First-principles data

According to PBEsol, monoclinic MgCd₃Te₂SSe in #6 has a mean electron effective mass of 0.10 electron masses.
According to r2SCAN+D3(BJ)-ATM, rhombohedral Ga₃AlN₄ in #160 has a lowest optical phonon at the zone centre (negative if imaginary) of 107.7 cm⁻¹, a mean electronic relative permittivity of 5.104, a long-wavelength refractive index (mean over directions) of 2.259 and a birefringence (extraordinary less ordinary index) of -0.005.
According to SevenNet-l3i5 (machine-learned potential), trigonal Sc₂O in #164 has a lowest optical phonon at the zone centre (negative if imaginary) of 163.3 cm⁻¹.
At the HSE06 level, rhombohedral HgZn₃S₃Te in #160 (under uniaxial strain of -0.8% in the [1-100] direction) shows a theoretical band gap of 0.00 eV.